Formula; Space group; System; Theory; Remark; Result; experimental value
CsCl-type LiAu; Pm-3m; -; GGA-PBE; -; DOS within ~0.2 eV of E_F 0.240 states/eV per atom; -
RuCo3Cu2; Pmmm; -; GGA-PBEsol; -; "DOS within ~0.2 eV of E_F 1.046 states/eV per atom; degree of spin polarisation around E_F -47.24 %; max. atomic spin moment m_s 1.748 μ_B"; -
W2CoAl5 intermetallic; P4/mmm; -; GGA-PBEsol; -; "DOS within ~0.2 eV of E_F 0.425 states/eV per atom; degree of spin polarisation around E_F -55.35 %; max. atomic spin moment m_s 1.257 μ_B"; -
strontium hafnium tin sulfide (Sr2HfSnS6); P4/mmm; at p = 2.5 GPa; rSCAN; doubtful; DOS within ~0.2 eV of E_F 0.059 states/eV per atom; -
NaLiTe2; P63/mmc; -; PBEsol+D3(BJ); doubtful; DOS within ~0.2 eV of E_F 0.061 states/eV per atom; -
Hf2P3I3; Pm; +0.8% biaxial strain in the (001) plane; LDA; -; DOS within ~0.2 eV of E_F 0.182 states/eV per atom; -
Fe4Co3Pt intermetallic; Cmmm; -; r²SCAN; -; "DOS within ~0.2 eV of E_F 0.714 states/eV per atom; degree of spin polarisation around E_F -63.22 %; max. atomic spin moment m_s 3.110 μ_B"; -
manganese indium nitride (Mn3InN); Pm-3m; -; revPBE; -; "DOS within ~0.2 eV of E_F 0.797 states/eV per atom; degree of spin polarisation around E_F -29.20 %; max. atomic spin moment m_s 1.089 μ_B"; -
PbSiGe2; P-4m2; -; r²SCAN; -; "DOS within ~0.2 eV of E_F 0.056 states/eV per atom; Voigt–Reuss–Hill shear modulus 35.50 GPa; polycrystalline Young's modulus (Hill) 88.55 GPa; elastic modulus C11 113.6 GPa; elastic modulus C12 22.80 GPa; elastic modulus C13 39.58 GPa"; -
V2SeS; Imm2; -; LDA; -; "DOS within ~0.2 eV of E_F 0.828 states/eV per atom; mean Fermi velocity ⟨v_F⟩ 3.075 10⁵ m/s"; -
YCo5 intermetallic; P6/mmm; -; r²SCAN; -; "DOS within ~0.2 eV of E_F 1.122 states/eV per atom; degree of spin polarisation around E_F -76.68 %; max. atomic spin moment m_s 1.885 μ_B"; ordered moment 1.77 μB (CaCu5 type, for Co, 2c site, neutron diffraction)
titanium tantalum niobium nitride (TiTaNb2N4); P3m1; -; r²SCAN; -; DOS within ~0.2 eV of E_F 0.266 states/eV per atom; -
NiAs-type molybdenum mononitride; -; -; revTPSS; -; DOS within ~0.2 eV of E_F 0.819 states/eV per atom; -
SrAg2Hg intermetallic; Cmcm; [001] axis strained by +3.6%, remaining dimensions unchanged; r2SCAN+SOC; -; DOS within ~0.2 eV of E_F 0.410 states/eV per atom; -
RuCu intermetallic; R-3m; -; MS2; -; "DOS within ~0.2 eV of E_F 1.063 states/eV per atom; mean Fermi velocity ⟨v_F⟩ 4.123 10⁵ m/s"; -
PbGeCS; P3m1; biaxially strained by -0.5% in the (0001) plane; PBEsol+D3(BJ); doubtful; DOS within ~0.2 eV of E_F 0.102 states/eV per atom; -
sodium gold chloride (NaAuCl2); Amm2; at p = 3 GPa; GGA-PBE; -; DOS within ~0.2 eV of E_F 0.073 states/eV per atom; -
cobalt nickel tin sulfide (CoNiSnS4); Cm; -; GGA-PBE; -; DOS within ~0.2 eV of E_F 0.367 states/eV per atom; -
tungsten rhenium sulfide (WReS4); P-6m2; at p = 2 GPa; rev-vdW-DF2; -; DOS within ~0.2 eV of E_F 0.577 states/eV per atom; -
TlBi; R-3m; -; GGA-PBEsol; -; DOS within ~0.2 eV of E_F 0.597 states/eV per atom; -
TaNb2ZrN4; R3m; -; GGA-PBEsol; -; DOS within ~0.2 eV of E_F 0.423 states/eV per atom; -
HfWFe2; P4/mmm; -; WC; -; "DOS within ~0.2 eV of E_F 0.779 states/eV per atom; mean Fermi velocity ⟨v_F⟩ 3.135 10⁵ m/s; degree of spin polarisation around E_F 61.98 %; max. atomic spin moment m_s 1.141 μ_B"; -
Ge2SbGaTe5; P3m1; +3% biaxial strain in (0001), no Poisson relaxation; rev-vdW-DF2; doubtful; DOS within ~0.2 eV of E_F 0.279 states/eV per atom; -
Ni4MgGa intermetallic; P-6m2; at p = 10 GPa; GGA-PBE; -; DOS within ~0.2 eV of E_F 0.683 states/eV per atom; -
Ti4InAlO2; P-6m2; -1.6% biaxial strain in the (10-10) plane; PBEsol+U; -; DOS within ~0.2 eV of E_F 0.613 states/eV per atom; -
YPbPS; P4/mmm; biaxially strained by -4.5% in the (001) plane; RPBE; -; "DOS within ~0.2 eV of E_F 0.041 states/eV per atom; strain energy 66.93 meV atom⁻¹; avg. in-plane stress (+ = tension) -10.46 GPa"; -
Li3La; Fm-3m; -; WC; -; "DOS within ~0.2 eV of E_F 1.233 states/eV per atom; mean Fermi velocity ⟨v_F⟩ 2.033 10⁵ m/s"; -
Ti4CN3; Pmmm; biaxially strained by +1.5% in the (001) plane; GGA-PBEsol; -; "DOS within ~0.2 eV of E_F 0.389 states/eV per atom; strain energy 7.512 meV atom⁻¹; avg. in-plane stress (+ = tension) 8.496 GPa"; -
vanadium tin sulfide (VSnS4); P2/m; biaxially strained by +3% in the (100) plane; PBE+D3(BJ); -; "DOS within ~0.2 eV of E_F 0.511 states/eV per atom; degree of spin polarisation around E_F 59.36 %; max. atomic spin moment m_s 0.865 μ_B; strain energy 15.50 meV atom⁻¹; avg. in-plane stress (+ = tension) 4.149 GPa"; -
copper manganese chloride (CuMnCl4); Cmmm; -; revPBE; -; "DOS within ~0.2 eV of E_F 0.491 states/eV per atom; degree of spin polarisation around E_F 99.90 %; max. atomic spin moment m_s 4.053 μ_B"; -
TaAsCl; -; 2D sheet; WC; -; DOS within ~0.2 eV of E_F 0.491 states/eV per atom; -
tantalum platinum sulfide (TaPtS4); P2/m; -; r2SCAN+D3(BJ); -; DOS within ~0.2 eV of E_F 0.545 states/eV per atom; -